First-principles data

AuAg4Al in Cmmm, No. 65, (0 1 0) slab, 6.3-Å-thick slab | r2SCAN+SOC (remark: doubtful: the k-mesh, or the interpolation on it, may be too coarse) | vacuum work function 4.38 eV
CaY2O2 in I4/mmm, No. 139 | r²SCAN | atomic volume 26.3 Å³/atom
TiCu6Al6 in C2/m, No. 12 | GGA-PBEsol | DOS near EF (about ±0.4 eV) 0.326 states/eV per atom
NiPtAgCuAl4 in Pmm2, No. 25 | GGA-PBEsol | DOS near EF (about ±0.4 eV) 0.307 states/eV per atom | ΔE_mix vs. Pmm2 Pt2AgCuAl4 and Pmm2 Ni2AgCuAl4 11.79 meV per atom